First-principles data

| compound | symmetry | method | remark | E$_{mix}$ (ref. NaLi$_{2}$Se$_{9}$ and NaLi$_{2}$S$_{9}$, both Imm2) [meV/atom] |
|---|---|---|---|---|
| NaLi2Se2S7 | Imm2 | r2SCAN+D3(BJ)-ATM | doubtful: the cell and its end members may not have kept one structure | 7.453 |